orthorhombic Bi₂SSe₂ in Pnnm, No. 58 was studied in DFT-PBEsol, where its E_form equals -0.3 eV per atom.
Within DFT-PBEsol, rhombohedral ordered Mg₀.₂₅Zn₀.₇₅O in R3̄m, No. 166 is found to have an E_form of -1.7 eV per atom.
Within DFT-PBEsol, FrCdCl3 in Pm-3m is found to have an E_form of -1.5 eV per atom.
Within hybrid DFT (HSE06), trigonal Ta₂LiNaS₄ in P3̄m1, No. 164 (remark: doubtful: it includes the strain energy of another functional's geometry) is found to have an E_form of -1.4 eV per atom.